With PBEsol, we obtain for the band of the bend of SiH bonded to three Si (2 modes per cell) at the reacting site before the step Si-H* + BCl3 → Si-BCl2* + HCl on Si(100)-(2×1), with one H on each dimer atom (1.2 nm² cell) (remark: not checked against measurements; rough, from few k-points) a total in-plane IR intensity per cell (both components added) of 580 km/mol.